DFT results

According to r2SCAN+rVV10, tricarbonyl(trimethylenemethane)ruthenium adsorbed on a full inhibitor layer of (dimethylamino)trimethylsilane (bound by SiMe3(NMe2) + H* → SiC3H9* + C2H7N; 2.0 per nm²) on β-Si3N4(0001) with 6.0 OH and 6.0 NH per nm² (1.50 nm² cell) (remark: not checked against measurements; the slab has a lower form) has an E_ads of the molecule (negative = bound) of -0.45 eV.

According to optB88-vdW//r2SCAN+rVV10, MoCl5 adsorbed on a full inhibitor layer of 3-hexyne (bound by hexyne → C6H9* + ½ H2; 3.2 per nm²) on bare Ru(0001) surface (slab cell with a surface area of 1.57 nm²) (remark: not checked against measurements; the adsorbed precursor is ionized, so this holds only at about one per cell) has an E_ads of the molecule (negative = bound) of -1.54 eV.

According to optB88-vdW//r2SCAN+rVV10, 1,2,4-triazole adsorbed on amorphous SiO2 with 4.1 OH/nm² (slab cell with a surface area of 1.45 nm²) (remark: not checked against measurements; one patch of a glass that a learned potential made; the slab has a lower form) has an E_ads of the molecule (negative = bound) of -1.33 eV.

According to RPBE//r2SCAN+rVV10, H2 adsorbed on a full inhibitor layer of methanethiol (bound by MeSH → CH3S* + ½ H2; 6.1 per nm²) on bare Cu(111) surface (slab cell with a surface area of 1.48 nm²) (remark: r2SCAN+rVV10 missed its lab check on layers' densities and losses) has an E_ads of the molecule (negative = bound) of 0.04 eV.

According to rev-vdW-DF2//r2SCAN+rVV10, butanethiol adsorbed on CoSi2(111) (bare, Si-Co-Si termination) (slab cell with a surface area of 1.10 nm²) (remark: not checked against measurements) has an E_ads of the molecule (negative = bound) of -1.11 eV.

According to r2SCAN+rVV10, (diisopropylamino)silane adsorbed on a full inhibitor layer of butanethiol (bound by BuSH → C4H9* + S* + ½ H2; 2.7 per nm²), less one molecule per cell, on bare W(110) surface (slab cell with a surface area of 1.48 nm²) (remark: not checked against measurements) has an E_ads of the molecule (negative = bound) of -3.16 eV.

According to rev-vdW-DF2//r2SCAN+rVV10, Mo(C6H6)2 adsorbed on a full inhibitor layer of acetylacetone (enol) (bound by Hacac + OH* → C5H7O2* + H2O; 3.6 per nm²), less one molecule per cell, on amorphous Al2O3 with 7.2 OH/nm² (slab cell with a surface area of 1.11 nm²) (remark: not checked against measurements; a structure isn't fully relaxed; one patch of a glass that a learned potential made; the slab has a lower form) has an E_ads of the molecule (negative = bound) of -0.49 eV.

At the r2SCAN+rVV10 level, MoCl5 adsorbed on clean TiC(100) surface (slab cell with a surface area of 1.21 nm²) (remark: not checked against measurements) shows an E_ads of the molecule (negative = bound) of -4.36 eV.

At the optB88-vdW//r2SCAN+rVV10 level, bis(cyclopentadienyl)ruthenium adsorbed on a full inhibitor layer of acetylacetone (enol) (bound by Hacac → C5H7O2* + ½ H2; 3.4 per nm²) on bare TiN(100) (1.78 nm² cell) (remark: not checked against measurements) shows an E_ads of the molecule (negative = bound) of -0.72 eV.

At the HSE06-D3(BJ)//r2SCAN+rVV10 level, MoO2Br2 adsorbed on hydroxylated m-ZrO2(-111), bridging OH coverage 4.5 nm⁻² (slab cell with a surface area of 1.33 nm²) (remark: not checked against measurements; includes a rearrangement of the surface; the adsorbed molecule has a nearly broken bond) shows an E_ads of the molecule (negative = bound) of -2.95 eV.

According to RPBE//r2SCAN+rVV10, H2 adsorbed on a full inhibitor layer of hexafluoroacetylacetone (enol) (bound by Hhfac → C5HO2F6* + ½ H2; 2.6 per nm²) on bare Mo(110) surface (slab cell with a surface area of 1.54 nm²) (remark: r2SCAN+rVV10 missed its lab check on layers' densities and losses) has an E_ads of the molecule (negative = bound) of 0.01 eV.

At the ωB97M-V//r2SCAN+rVV10 level, dimethylbis(methylcyclopentadienyl)hafnium adsorbed on a full inhibitor layer of acetic acid (bound by AcOH + OH* → C2H3O2* + H2O; 6.7 per nm²), less one molecule per cell, on amorphous HfO2 with 6.7 OH per nm² (1.19 nm² cell) (remark: not checked against measurements; one patch of a glass that a learned potential made) shows an E_ads of the molecule (negative = bound) of -0.95 eV.

According to optB88-vdW//r2SCAN+rVV10, BCl3 adsorbed on Ge(100) (2×1) reconstructed surface with every dimer atom capped by one H (slab cell with a surface area of 1.28 nm²) (remark: not checked against measurements) has an E_ads of the molecule (negative = bound) of -0.39 eV.

According to r2SCAN+rVV10, bis(ethylcyclopentadienyl)ruthenium adsorbed on a full inhibitor layer of (dimethylamino)trimethylsilane (bound by SiMe3(NMe2) + H* → SiC3H9* + C2H7N; 3.4 per nm²) on amorphous TiO2 with 4.1 OH/nm² (slab cell with a surface area of 1.46 nm²) (remark: not checked against measurements; one patch of a glass that a learned potential made) has an E_ads of the molecule (negative = bound) of -0.74 eV.

According to HSE06-D3(BJ)//r2SCAN+rVV10, tetrakis(ethylmethylamido)hafnium adsorbed on amorphous WO3 with 4.1 OH per nm² (a model of tungsten's native oxide) (1.46 nm² cell) (remark: not checked against measurements; one patch of a glass that a learned potential made) has an E_ads of the molecule (negative = bound) of -1.82 eV.